{"compound": "CrFeBe4", "space_group": "F-43m", "method": "HSE06", "theoretical energy gap [eV]": 0.0}
{"compound": "GeMgO6Y2", "space_group": "P21/c, monoclinic", "method": "HSE06", "theoretical energy gap [eV]": 6.7}